DFT results

Crystal	System	Theory	Remark	CTL (0/-1) relative to the m-HfO₂ VBM [eV]
interstitial hydrogen close to the interface of m-HfO₂(001) with amorphous SiO₂	0.5 Å into the amorphous SiO2 from interface 1, bonded to 1 O at charge +1, bonded to 2 Hf at charge -1	TASK	one site in one model; a metastable level in HSE06; the H stays a proton, with its electrons on the stack's own atoms; its depth differs with its charge; the same calculation in HSE06 missed its lab check	2.42